First-principles data

HSE06 with spin-orbit coupling where it matters, averaged at 300 K, over all directions run on orthorhombic FGaO [Pmn2_1] finished: direction-averaged hole mass from HSE06 = 1.64 m_0
r2SCAN meta-GGA run on monoclinic Mg2CdTe3 (magnesium cadmium telluride) [Cc] finished: volume = 34.2 A^3/atom
Boltzmann equation in r2SCAN run on In2SnSe [I-42d] finished: mode-averaged phonon linewidth normalized by frequency at 300 K with the r2SCAN meta-GGA = 2.0 %
strained cells' stresses (r2SCAN) run on tetragonal Ag2MgSe4Si [I-4], temperature: 600, bands: hse06, carriers: electrons, doping: 19 finished: longitudinal elastic modulus (AMSET input) = 71 GPa
the Boltzmann equation for a metal (r2SCAN, scaled by Ziman's formula, with PBEsol's spin-orbit correction) run on Mg7Tl2 [P-31m] finished: r2SCAN Ziman electron-phonon resistivity at 77 K, SOC-corrected where applicable = 3.05 uOhm cm
r2SCAN+U run on Ca2V3O8 [C2/m] (remark: without LO-TO splitting) finished: highest optical phonon frequency at Γ = 718 cm^-1
r2SCAN meta-GGA run on tetragonal Sr2NiTaO6 (strontium nickel tantalum oxide) [I4/m] finished: mass density = 7.07 g/cm³, decomposition energy (negative if stable) = 28 meV atom⁻¹, atomisation energy per atom = 6.07 eV per atom, electronic DOS g(E_F) = 0.08 per eV per atom
Boltzmann equation in r2SCAN+rVV10 run on CuGeAsTe [R3m] finished: coherence fraction κ_C/(κ_P + κ_C) at 300 K from r2SCAN BTE calculations = 0.00 %, mode-averaged phonon linewidth normalized by frequency at 300 K in r2SCAN with van der Waals corrections = 0.8 %
r2SCAN, from the Fermi surface run on KPd2Pb [Pmmn] finished: directionally averaged Drude plasma energy = 4.26 eV
rev-vdW-DF2 run on anticotunnite sodium monosulfide (remark: with a line 90% as strong at 204 cm⁻¹) finished: strongest Raman mode frequency = 95.6 cm^-1
HSE06 hybrid DFT run on rhombohedral Zn3Ga2O6 (zinc gallium oxide) [R3m] finished: calculated E_g^dir = 2.80 eV, bandgap calculated with spin–orbit coupling (SOC) = 2.79 eV
r2SCAN+U run on orthorhombic O5PW [Pna2_1] finished: mass density = 4.99 g/cm³, decomposition energy (negative if stable) = 6 meV atom⁻¹